First-principles data

According to LDA, GaBNP [P-6m2] has a volume of 14.8 Å³ per atom. According to r²SCAN, Li₃NbS₄ [P-43m] has a shear modulus (Hill average) of 6.92 GPa, a Young's modulus (Hill average) of 17.30 GPa, an elastic constant C11 of 31.91 GPa, an elastic constant C12 of 1.38 GPa and an elastic constant C44 of 3.81 GPa. At the HSE06@PBE level, HfSn3S8 [R-3m] shows a computed smallest direct gap of 1.643 eV. At the r²SCAN level, Pb₃V₂Ge₄O₁₄ [P321] shows a computed gap between filled and empty bands at the mesh's k-points, which can be wider than the band gap (0 if under 0.1 eV) of 0.24 eV. At the PBEsol level, Ta₅V₂C₆Si [R3m] (+1% biaxial strain in the (0001) plane) shows a volume of 11.4 Å³ per atom. At the GFN1-xTB (tight binding) level, silicon carbide (SiC) [P3m1] shows a density of states within about 0.2 eV of the Fermi level of 0.246 states/eV per atom. According to PBEsol, ZnIn₅ [R32] (+1% biaxial strain in the (0001) plane) has a density of states within about 0.2 eV of the Fermi level of 0.455 states/eV per atom and a mean in-plane stress, positive in tension of 0.743 GPa. According to PBEsol+D3(BJ), a sheet of Ga2TeSe (remark: doubtful: it includes the strain energy of another functional's geometry) has a formation energy of -0.28 eV per atom.